Crystal & Space group & Case & Functional & Remark & Result \\
\hline
Au2 Y1 & I4/mmm & (001) surface, 13.4-Å-thick slab & r2SCAN+SOC & - & density of states within about 0.2 eV of the Fermi energy 0.549 states/eV per atom \\
MgAgBi & F-43m & (110) surface, 16.4 Å film & r2SCAN+SOC & - & density of states within about 0.2 eV of the Fermi energy 0.143 states/eV per atom \\
Ag3Sn & P63/mmc & - & rev-vdW-DF2 & - & density of states within about 0.2 eV of the Fermi energy 0.275 states/eV per atom \\
LaIr2Ge2 & P4/nmm & (100) surface, 6.4 Å film & HSE06 hybrid DFT & - & density of states within about 0.2 eV of the Fermi energy 0.310 states/eV per atom \\
Cu7 Ni3 & C2/m & (010) surface, 3.5-Å-thick slab & HSE06 hybrid DFT & - & density of states within about 0.2 eV of the Fermi energy 0.364 states/eV per atom \\
Ga2 Y1 Zn2 & P4/nmm & - & r2SCAN+SOC & - & density of states within about 0.2 eV of the Fermi energy 0.219 states/eV per atom \\
In1 Zr3 & P6₃/mmc & (101̄0) surface, 10.8-Å-thick slab & r2SCAN meta-GGA & - & density of states within about 0.2 eV of the Fermi energy 0.893 states/eV per atom \\
Ni1 Ti2 & - & (101)-cut slab, ≈14-Å-thick layer, film plane {310} in the underlying cubic frame & HSE06 hybrid DFT & - & density of states within about 0.2 eV of the Fermi energy 0.644 states/eV per atom \\
Ba1 P1 Pd1 & I4₁md & (110) surface, 12.4-Å-thick slab & HSE12 & - & density of states within about 0.2 eV of the Fermi energy 0.349 states/eV per atom \\
As2 Ba1 Ir2 & I4/mmm & (100) surface, 4.0-Å-thick slab & DFT-LDA & - & density of states within about 0.2 eV of the Fermi energy 0.915 states/eV per atom \\
Ga1 N1 Ti6 & R3̄ & - & mBEEF & - & density of states within about 0.2 eV of the Fermi energy 0.837 states/eV per atom \\
Ir1 La1 Pt1 Si2 & P4/nmm & (100) surface, 4.2-Å-thick slab & mBEEF & - & density of states within about 0.2 eV of the Fermi energy 0.802 states/eV per atom \\
Au1 Ca4 Pt1 & P4/mmm & (101) surface, 8.1-Å-thick slab & r2SCAN meta-GGA & - & density of states within about 0.2 eV of the Fermi energy 0.438 states/eV per atom \\
Nb10 Ta1 & C2/m & (001) surface, 14.1-Å-thick slab & r2SCAN meta-GGA & - & density of states within about 0.2 eV of the Fermi energy 1.090 states/eV per atom \\
Nb2VAu & P4/mmm & (110) surface, 9.1 Å film & HSE06 hybrid DFT & - & density of states within about 0.2 eV of the Fermi energy 0.731 states/eV per atom \\
Fe1 Pt2 Ti1 & I4/mmm & (100) surface, 7.7-Å-thick slab & GGA-PBEsol & doubtful & density of states within about 0.2 eV of the Fermi energy 0.951 states/eV per atom; electron spin polarization in an energy window around EF -49.73 %; max. atomic spin moment ms 3.029 μ_B \\